Compound	Space group	Case	Functional	Relaxation volume (256-site supercell) [Å³]	Distance from the defect atom to the nearest Al atom [Å]	Bader charge of the Ni defect atom [e]
niobium trialuminide	I4/mmm	Ni(Al) center, the 4d Al site, D022 structure	r2SCAN meta-GGA	-3.3	2.59	-1.38